Simulation summary

Within r2SCAN, TaRe2 (space group I4/mmm) is found to have a bulk elastic modulus of 323 GPa.